Computed values

Compound; Symmetry; Case; Functional; Remark; Result
bare Si(100) slab with p(2×2) dimer buckling; -; "surface Si atom (bonded to H and 3 Si; 0.2 Å below the adsorbate-free surface's top heavy atom) beside reacted SiH4 (split into SiH3 (on Si) and H (on Si)), coverage 0.85 per nm²"; PBEsol ΔSCF on r2SCAN+rVV10 geometries; "its lab check passed, but had no case like this; other products may be lower"; "binding energy E_b of the silicon 2p3/2 level with respect to the vacuum level of the surface without adsorbates (calibrated to one measured line) 104.26 eV; XPS chemical shift of Si 2p3/2 from the substrate component -0.08 eV"
splitting of an adsorbed CH species into atomic C and atomic H, both adsorbed on Ru(0001); -; -; r2SCAN+rVV10//rev-vdW-DF2; not checked against measurements; Δ_rE for separately adsorbed species -0.04 eV
bare (111) face of copper; -; "bis(cyclopentadienyl)ruthenium adsorbed on a full inhibitor layer of acetic acid (bound by AcOH → C2H3O2* + ½ H2; 6.7 per nm²), less one molecule per cell,, 1.48 nm² cell, gas at 10 Pa"; transition-state theory on rev-vdW-DF2//r2SCAN+rVV10; "not checked against measurements; with estimated vibrations"; log10 of the equilibrium fractional coverage of the molecular (non-dissociated) precursor state at 250 °C, ignoring its reactions -8.4
the gas-phase dissociative electron attachment e⁻ + RhHF2 → RhHF + F⁻; -; -; PBE0-D3(BJ)//ωB97X-D3(BJ); not checked against measurements; thermochemical threshold E_th(0 K) 0.70 eV
bare (110) face of tungsten; -; "reaction [C4H10O3Si]H* + MoCl5 → [C4H10O3Si]MoCl4* + HCl at a full inhibitor layer of butyltrihydroxysilane (bound by Si(nBu)(OH)3 → SiC4H11O3* + ½ H2; 5.4 per nm²), 1.48 nm² cell, gas at 10 Pa"; transition-state theory on r2SCAN+rVV10; "not checked against measurements; each molecule is taken to wait as the bound ion; from a constrained structure, not a true saddle; the adsorbed precursor is ionized, so this holds only at about one per cell; with estimated vibrations"; "Arrhenius activation energy E_a with the adsorbed state as initial state, T = 400 °C 2.28 eV; log10 of the prefactor of the reaction from the adsorbed state in s⁻¹ at 400 °C 11.4; log10 of the forward rate constant from the adsorbed state (s⁻¹) at 400 °C -5.7"
amorphous WO3 with 4.1 OH per nm² (a model of tungsten's native oxide); -; "reaction [C4H9S]* + MoO2Cl2 → Cl* + [C4H9S]MoO2Cl at a full inhibitor layer of butanethiol (bound by BuSH + OH* → C4H9S* + H2O; 4.1 per nm²), less one molecule per cell,, 1.46 nm² cell, gas at 10 Pa"; transition-state theory on rev-vdW-DF2//r2SCAN+rVV10; "not checked against measurements; from a constrained structure, not a true saddle; in the adsorbed product the ligand only bridges to the surface; one patch of a glass that a learned potential made; other bonds change too; the separated products may be too high; with estimated vibrations"; "log10 of the site-normalised net rate (s⁻¹) at 250 °C, parallel reactions not considered -5.5; log10 of the site-normalised net rate (s⁻¹) at 400 °C, parallel reactions not considered -4.5; log10 of the site-normalised net rate (s⁻¹) at 550 °C, parallel reactions not considered -3.8"
gas-phase dissociative ionization e⁻ + SiBr(NMe2) → Si(NMe2)⁺ + Br + 2 e⁻; -; -; PBE0-D3(BJ)//ωB97X-D3(BJ); not checked against measurements; thermochemical threshold E_th(0 K) 10.32 eV
pristine (0001) face of the α polymorph of Al₂O₃; -; ordered monolayer of the carboxylic acid C3H6O2 (R-COOH → RCOO* + H*, R = ethyl, H* on a surface anion); rev-vdW-DF2; "not checked against measurements; a small difference, which magnifies errors; at one density or more, a surface atom has sunk, which raises the work function, and another form may be as low"; "differential reaction energy per molecule from 2.56 to 3.41 molecules/nm² (negative = favorable) -2.6 eV; differential reaction energy per molecule from 3.41 to 5.11 molecules/nm² (negative = favorable) -2.1 eV"
a-In–Ga–Zn–O with cation ratio In:Ga:Zn = 1:1:4; -; "O atom (bonded to 1 In, 1 Ga and 1 Zn; 3.22 Å from the defect) at interstitial H (charge +1; as a hydroxyl; nearest metals Zn at 2.5 Å, Zn at 2.5 Å, In at 2.6 Å, Zn at 2.7 Å and In at 2.7 Å)"; r2SCAN meta-GGA; "not checked against measurements; a learned potential made the glass; includes a lasting rearrangement of the glass; without the cell's charged background, about 0.2 eV higher per unit of positive charge; with the core hole its sign may differ"; "initial-state oxygen 1s core-electron binding energy minus its mean value in the film without defects 0.15 eV; initial-state chemical shift of the O 1s XPS binding energy from the same atom's defect-free value 0.11 eV"
C; Fd-3m; Te on C's site, charge -1, 1 unpaired electron, Te relaxed off the site, no free-carrier scattering; r2SCAN + T-matrix and Boltzmann transport; "this method missed its lab check on dopants that give free carriers; leaves out scattering by the defect's spin or reorientation"; "critical defect density n_c for a 10% loss of lattice thermal conductivity (LTC) at 300 K 6.8e+17 per cm³; critical defect density n_c for a 50% loss of lattice thermal conductivity (LTC) at 300 K 9.4e+18 per cm³"
the gas-phase dissociative ionization e⁻ + CH2SH → CH2⁺ + SH + 2 e⁻; -; parent molecule: sulfanylmethyl radical; CCSD(T)//ωB97X-D3(BJ); not checked against measurements; thermochemical threshold E_th(0 K) 14.11 eV
CH3CHCH2 adsorbed on Ni-terminated δ-Ni2Si(100) (axes b < a < c); -; -; detailed balance with unit sticking on r2SCAN+rVV10//rev-vdW-DF2; the same calculation in rev-vdW-DF2 missed its lab check on binding energies; "log₁₀ of the desorption rate coefficient in s⁻¹ at 200 °C 1.2; log₁₀ of the desorption rate coefficient in s⁻¹ at 300 °C 3.9; log₁₀ of the desorption rate coefficient in s⁻¹ at 400 °C 5.8"
single Ru adatom on Ta(110) with Ni in a quarter of its top layer; -; -; transition-state theory on RPBE with PBEsol's prefactor; "not checked against measurements; the added element's arrangement is assumed"; "Γ_hop per path in the easiest direction at 25 °C 0.00030 s⁻¹; Γ_hop per path in the easiest direction at 100 °C 0.49 s⁻¹; Γ_hop per path in the easiest direction at 250 °C 2300 s⁻¹; Γ_hop per path in the easiest direction at 400 °C 250000 s⁻¹"
solid W(iPr-amd)(C5Me5)(NtBu); -; molecular crystal, space group Pnma, 4 formula units per primitive cell; rev-vdW-DF2; "this method missed its lab check on differences between like compounds; this functional's sublimation energies depend on the pseudopotentials"; "ΔE_sub (static, no vibrations) 132.6 kJ mol⁻¹; subl. enthalpy (298 K, ΔE_static − 2RT approximation) 127.6 kJ mol⁻¹; static sublimation energy without molecular relaxation 134.9 kJ mol⁻¹; ΔE_intra (crystal conformation → relaxed gas-phase conformation) -2.3 kJ mol⁻¹"
TiN; No. 225; Zn interstitial defect; optB86b-vdW on r2SCAN geometries; not checked against measurements; solution energy of Zn relative to bulk Zn 9.14 eV
a-In–Ga–Zn–O with cation ratio In:Ga:Zn = 1:2:1; -; O atom (bonded to 1 In, 1 Ga and 1 Zn at 1.79 to 2.05 Å), defect-free, quenched sample 4; LAK on r2SCAN geometries; "such values missed their lab check; a learned potential made the glass"; electric quadrupole coupling constant C_Q of the O-17 nucleus 4.57 MHz
the gas-phase dissociation GeO2⁻ → GeO⁻ + O; -; -; ωB97M-V//ωB97X-D3(BJ); not checked against measurements; reaction energy for dissociation at 0 K 4.71 eV
reaction 4 Zn(C2H5)2(g) + MoI4(g) → Mo(s) + 4 Zn(C2H5)I(g) + 4 C2H4(g) + 2 H2(g); -; -; optB88-vdW//rev-vdW-DF2; this method missed its lab check, putting depositions too far uphill; "electronic energy of reaction -0.20 eV; ΔG at 200 °C with each gas at 1 bar -3.96 eV; ΔG at 300 °C with each gas at 1 bar -4.62 eV; ΔG at 400 °C with each gas at 1 bar -5.28 eV"
ZrHfO₄; No. 7; Ti on the Hf site, polar orthorhombic phase, Hf and Zr in alternate (001) planes, charge +2, spin 1, about C1 symmetry, nucleus: O with 1 Ti at 1.94 Å, 2 Zr at 2.16 to 2.36 Å and 1 Hf at 2.31 Å, 2.66 Å from the atom with the most spin; PBEsol on HSE06 geometries; a lower, rearranged state exists; "¹⁷O hyperfine coupling (A_xx + A_yy + A_zz)/3 -1.29 MHz; oxygen-17 anisotropic hyperfine constant b, defined by A∥ = a + 2b -3.06 MHz; ¹⁷O NQCC 1.08 MHz; spin density integrated over the atom's Voronoi cell 0.039 electrons"
gas-phase reaction Al(dmap)I2 → Al(dmap)I + I; -; dmap: 1-dimethylamino-2-propoxide; r2SCAN+rVV10//PBE0-D3(BJ); not checked against measurements; molar enthalpy of reaction at 298 K 353.1 kJ mol⁻¹
ZnS; No. 216; coherent twin interface on the (111) plane, a rotation twin, under 2% compressive biaxial strain in the plane; r2SCAN meta-GGA; not checked against measurements; fault energy per unit area 3.1 mJ/m²
co-substituted orthorhombic Hf₀.₅Zr₀.₅O₂ (space group Pbcn, No. 60) with 6.25% Gd occupancy of the cation sites and 3.12% F occupancy of the anion sites; -; stress-free, one quasi-random Hf15Zr15Gd2O62F2 cell; r2SCAN+rVV10; -; "mean Bader charge on Gd atoms 2.24 e; mean Bader charge on Hf atoms 2.74 e; mean Bader charge on Zr atoms 2.70 e; mean Bader charge on O atoms -1.36 e; mean Bader charge on F atoms -0.82 e"
amorphous InGaZnO4 of low density (5.53 g/cm³); -; "O atom (bonded to 1 In, 1 Ga and 1 Zn; to 2 In, 1 Ga and 1 Zn without the defect; 3.84 Å from the defect) at interstitial H (charge +1; as a hydroxyl; nearest metals Ga at 2.4 Å, In at 2.7 Å, Ga at 2.8 Å, Zn at 2.9 Å and Ga at 2.9 Å)"; LAK on r2SCAN geometries; "such values missed their lab check; a learned potential made the glass"; electric quadrupole coupling constant C_Q of the O-17 nucleus 3.49 MHz
ZrO₂:Ca (Pca2₁, 3.12% cation-site substitution, 1.56% of O sites vacant for charge balance); -; clamped to the polar phase's (111) plane at 0% biaxial strain, in its own lowest orientation, one quasi-random Zr31CaO63 cell; HSE06 on r2SCAN+rVV10 geometries; not checked against measurements; energy difference from the polar Pca2_1 film, E − E_film(Pca2_1) 0.0 meV per formula unit